First-principles data

According to r2SCAN+rVV10, the reaction As (adatom) + Ge (top layer) → As (top layer) + Ge (adatom) (an adatom's exchange into the top layer) on clean Ge(001) 2×1 (2.56 nm² surface cell) (remark: not checked against measurements) has an Ea of 0.97 eV and an activation energy for the back reaction of 1.00 eV. According to PBE0-D3(BJ)//ωB97X-D3(BJ), the gas-phase dissociation IrCl3 → IrCl2 + Cl (remark: not checked against measurements) has a bond dissociation energy D_0 of 2.57 eV.